Computed values

Calculations on AgAsO2 (C2) (+0.5% uniaxial strain along [001]) with GGA-PBEsol yield a maximum distance from Ag to its first-shell neighbors of 2.596 Å and an avg. transverse strain ε$_{T}$ of -0.140 %.

Calculations on AgCuAl2 (Pmm2) with r²SCAN yield a maximum distance from Ag to its first-shell neighbors of 2.864 Å.

Calculations on Bi$_{2}$Ag$_{2}$Au (Cmce) (pressurized to 2 GPa) with r²SCAN yield a maximum distance from Ag to its first-shell neighbors of 2.996 Å and a ΔV/V of -2.667 %.

Calculations on Al$_{4}$Cu$_{3}$Ag$_{3}$La$_{2}$ (Amm2) ([010] axis strained uniaxially by +0.8%) with r²SCAN yield a maximum distance from Ag to its first-shell neighbors of 3.241 Å and an avg. transverse strain ε$_{T}$ of -0.226 %.

With r²SCAN, we obtain for Ag4Cu3Al (Pmm2) a maximum distance from Ag to its first-shell neighbors of 2.867 Å.

Calculations on In$_{3}$Ag$_{12}$Au (Pmmm) ([010] axis strained uniaxially by +0.8%) with r²SCAN yield a maximum distance from Ag to its first-shell neighbors of 3.023 Å and an avg. transverse strain ε$_{T}$ of -0.277 %.

Calculations on PtAgCuAl (Pmmm) (+1% biaxial strain in the (001) plane) with GGA-PBEsol yield a maximum distance from Ag to its first-shell neighbors of 2.811 Å.

With GGA-PBEsol, we obtain for AgNbO3 (Cmcm) (-1% uniaxial strain along [001]) a maximum distance from Ag to its first-shell neighbors of 2.933 Å and an avg. transverse strain ε$_{T}$ of 0.256 %.

With GGA-PBEsol, we obtain for Sn$_{2}$NiAg$_{5}$ (Pmm2) a maximum distance from Ag to its first-shell neighbors of 3.048 Å.

With GGA-PBEsol, we obtain for In$_{2}$Cu$_{3}$Ag (Amm2) (ε$_{biax}$ = -1.2% in the (001) plane) a maximum distance from Ag to its first-shell neighbors of 3.218 Å and a strain along the (001) plane normal of 1.610 %.

With r²SCAN, we obtain for Sn$_{2}$Ni$_{2}$Cu$_{3}$Ag (Pmm2) a maximum distance from Ag to its first-shell neighbors of 2.842 Å.

With GGA-PBE, we obtain for Ta$_{2}$LiAgO$_{6}$ (Cmmm) a maximum distance from Ag to its first-shell neighbors of 2.761 Å.

Calculations on dyscrasite (Ag$_{3}$Sb) (Pmm2) with r²SCAN yield a maximum distance from Ag to its first-shell neighbors of 3.284 Å.

With GGA-PBEsol, we obtain for Ag2Al2SeS3 (C2) (-1.5% biaxial strain in the (001) plane) a maximum distance from Ag to its first-shell neighbors of 2.625 Å and a strain along the (001) plane normal of 1.792 %.

Calculations on SnIn$_{3}$Ag$_{3}$Sb (Pmm2) with GGA-PBEsol yield a maximum distance from Ag to its first-shell neighbors of 3.153 Å.

With GGA-PBEsol, we obtain for In$_{2}$AuAg$_{5}$ (C222) a maximum distance from Ag to its first-shell neighbors of 2.949 Å.